We ran RPBE on r²SCAN geometries on the Rh_W defect in tungsten hemicarbide in P-31m (rich limits from the elemental reference phases or the onset of spontaneous vacancy formation, neglecting secondary compound phases) (remark: not checked against measurements) and found that its heat of solution of bulk rhodium at the W-rich limit is 0.57 eV and its heat of solution of bulk rhodium at the C-rich limit is 0.52 eV.

When one triplet O2 molecule in Ta3N5 in the amorphous state (min.-energy site, 1 cell, d(center–nearest atom) = 1.89 Å in pristine glass, min. contact d(O···N) = 2.27 Å) is calculated with r²SCAN on r²SCAN+rVV10 geometries (remark: not checked against measurements; a learned potential made the glass; bonds of the glass change; the search can miss sites where the gas takes an electron or reacts; for the intact gas, which may also react with the glass; the gas is partly an ion, which semilocal DFT favours; some of the gas's spin passes to the glass), the incorporation energy E_inc (free-gas reference, negative means bound) is 1.08 eV.

When an Co atom inserted into amorphous GeS2 (q = 0, average of the lowest-energy sites of the cells) is calculated with r²SCAN+rVV10 on r²SCAN geometries (remark: not checked against measurements; a learned potential made the glass; the guest binds to a flaw of the glass in some cells), the solution energy referenced to bulk Co is -0.50 eV and the formation energy with μ_Co set to the energy of an isolated Co atom is -5.40 eV.

When the Na_Ti defect in Ti2AlC in P6_3/mmc is calculated with RPBE on r²SCAN geometries (remark: not checked against measurements; a structure wasn't relaxed in its final electronic state), the solution energy of Na relative to bulk Na and bulk Ti is 4.40 eV.

When the Fe_Ru defect in RuTi in Pm-3m is calculated with RPBE on r²SCAN geometries (remark: not checked against measurements), the solution energy of Fe relative to bulk Fe and bulk Ru is 0.82 eV.

When the Na_Ti defect in TiTaN2 in I4_1/amd (ordered alloy) is calculated with RPBE on r²SCAN geometries (remark: not checked against measurements), the solution energy of Na relative to bulk Na and bulk Ti is 1.79 eV.

When one Ar atom in ZrSiO4 in the amorphous state (min.-energy site, 1 cell, d(center–nearest atom) = 1.95 Å in pristine glass, min. contact d(Ar···O) = 2.77 Å) is calculated with r²SCAN+rVV10 (remark: not checked against measurements; a learned potential made the glass; bonds of the glass change), the incorporation energy E_inc (free-gas reference, negative means bound) is 0.33 eV and the ZPE correction to the solution energy is 0.02 eV.

When the Ge_Si defect in iridium monosilicide in Pnma (rich limits from the elemental reference phases or the onset of spontaneous vacancy formation, neglecting secondary compound phases) is calculated with RPBE on r²SCAN geometries (remark: not checked against measurements), the heat of solution of bulk germanium at the Ir-rich limit is -0.54 eV and the heat of solution of bulk germanium at the Si-rich limit is 0.78 eV.

We ran PBEsol on r²SCAN geometries on an Sn atom inserted into amorphous Ni50Zr50 (initially placed in the largest voids and relaxed, averaged over sites) (remark: not checked against measurements; a learned potential made the glass) and found that its solution energy referenced to bulk Sn is -0.38 eV.

When the Sn_Al defect in gold dialuminide in Fm-3m (rich limits from the elemental reference phases or the onset of spontaneous vacancy formation, neglecting secondary compound phases) is calculated with r²SCAN (remark: not checked against measurements), the heat of solution of bulk tin at the Au-rich limit is 0.08 eV and the heat of solution of bulk tin at the Al-rich limit is 0.81 eV.

We ran optB86b-vdW on r²SCAN geometries on the Bi_Ta defect in tantalum(III) nitride in P-6m2 (rich limits from the elemental reference phases or the onset of spontaneous vacancy formation, neglecting secondary compound phases) (remark: not checked against measurements) and found that its heat of solution of bulk bismuth at the Ta-rich limit is 6.97 eV and its heat of solution of bulk bismuth at the N-rich limit is 4.30 eV.

When the Re_i defect in niobium disilicide in P6_222 is calculated with optB86b-vdW on r²SCAN geometries (remark: not checked against measurements), the solution energy of Re relative to bulk Re is 3.81 eV.